Calculated properties

* 180° domain wall of (010) orientation in ZrO2 in its polar orthorhombic Pca2_1 structure, with the tetragonal pattern reversed and the polar layers shifted by half a cell, at +2% biaxial strain across the polar axis: r2SCAN+rVV10 (remark: not checked against measurements) EDW 250.6 mJ/m², rigid-wall hopping barrier for one step, O staying in its cation tetrahedron 287.8 mJ/m², polarisation change across the wall, with oxygen remaining in its cation tetrahedron 91.0 μC cm⁻², wall-normal expansion 3 pm
* 180° domain wall of (100) orientation in HfO2 in its polar orthorhombic Pca2_1 structure, with the tetragonal pattern reversed and the polar layers in register, strained across the polar axis by 0% along a and +3% along b: r2SCAN (remark: not checked against measurements) EDW 330.7 mJ/m², barrier per unit wall area for the whole wall to advance one step, oxygen through the cation plane 29.2 mJ/m², polarization jump across the wall, with O passing through the cation plane 140.1 μC cm⁻²
* the 180° domain wall on (110) in polar orthorhombic (Pca21) Hf0.5Zr0.5O2, with the tetragonal pattern reversed and the polar layers in register, cations ordered in planes that alternate along a: HSE06 on r2SCAN+rVV10 geometries (remark: not checked against measurements) EDW 190.1 mJ/m², barrier per unit wall area for the whole wall to advance one step, oxygen through the cation plane 59.9 mJ/m²
* wurtzite AlN, 180° domain wall, (11-20) wall plane, armchair IDB, ε11 = ε22 = -4% (3 = polar axis): LDA on r2SCAN+rVV10 geometries (remark: not checked against measurements) EDW 377 mJ/m², activation energy per unit area for moving the entire domain wall one step 453.9 mJ/m²
* wurtzite ZnSe, 180° domain wall, (21-30) wall plane, IDB* inversion domain boundary, kinks every 2½ unit cells, wall step by motion of these kinks: r2SCAN+rVV10 (remark: not checked against measurements) EDW 172.6 mJ/m², activation energy per unit area for moving the entire domain wall one step 81.9 mJ/m², field needed to eliminate the energy barrier to moving the whole wall at 0 K 24 MV/cm, ΔP (across the wall) 116.6 μC cm⁻²